Computed values

formula & symmetry & case & theory & result \\
\hline
AgHgSI & Pmma & +2.4% biaxial strain in the (001) plane, other dimensions held & SCAN & electron band mass 0.28 m_e \\
CsKVF2Br4 & I-4m2 & on the lattice of CsRbVF2Br4 & DFT (r2SCAN) & directional harmonic mean hole mass ⟨1/m$_h$*⟩⁻¹ 4.147 m_e; largest local spin magnetic moment μ$_{spin}$ 0.984 Bohr magnetons \\